{"formula": "Cs₂SiF₆", "sg": "No. 225", "xc": "DFT (PBE)", "modulus of rigidity (Hill average) [GPa]": 6.16, "E_VRH [GPa]": 16.42, "elastic modulus C11 [GPa]": 24.83, "elastic modulus C12 [GPa]": 12.07, "elastic modulus C44 [GPa]": 6.02}
{"formula": "CdCoCl₄", "sg": "No. 12", "case": "-1.2% biaxial strain in the (100) plane", "xc": "rev-vdW-DF2", "net spin moment [Bohr magnetons per atom]": 0.50}
{"formula": "InGa₂N₃", "sg": "No. 146", "case": "-2.4% biaxial strain in the (0001) plane", "xc": "SevenNet-0 (machine-learned potential)", "volume per atom [Å³/atom]": 12.7}
{"formula": "AlB₃P₄", "sg": "No. 12", "xc": "PBE+D3(BJ)", "volume per atom [Å³/atom]": 15.5}
{"formula": "Ge₂STe", "sg": "No. 6", "case": "-1.6% biaxial strain in the (001) plane", "xc": "DFT (PBE)", "lowest ω_opt(Γ) (< 0 if imaginary) [cm^-1]": 57.62}
{"formula": "Bi₃SbSTe₅", "sg": "No. 1", "xc": "PET-OMat-S+D3(BJ) (machine-learned potential)", "enthalpy of formation [eV/atom]": -0.22}
{"formula": "PbGe₇", "sg": "No. 156", "xc": "DFT (PBEsol)", "volume per atom [Å³/atom]": 25.5}
{"formula": "Hf₂SiGe", "sg": "No. 47", "case": "on the lattice of Ti2SiGe", "xc": "DFT (PBE)", "density of states N(E) averaged over approximately EF ± 0.2 eV [states/eV per atom]": 0.346}
{"formula": "Sn₂SiGeO₈", "sg": "No. 71", "xc": "DFT (PBE)", "bulk modulus B0 [GPa]": 203}
{"formula": "In₂TeS", "sg": "No. 123", "xc": "DFT (PBE)", "remark": "doubtful", "unit-cell edge length c [Å]": 7.855}
{"formula": "Al₃Sb₂As", "sg": "No. 156", "xc": "DFT (PBE)", "enthalpy of formation [eV/atom]": -0.24}
{"formula": "BaTiNi₂Sb₂", "sg": "No. 160", "case": "+2% uniaxial strain along [0001]", "xc": "DFT (PBEsol)", "lattice parameter along the a axis [Å]": 4.237, "unit-cell edge length c [Å]": 25.65, "density [g/cm^3]": 6.821, "average distance from each atom to its closest neighbor [Å]": 2.564, "shortest bond length from Ni to its first coordination sphere [Å]": 2.277, "largest Ni–ligand distance in the first coordination shell [Å]": 2.602}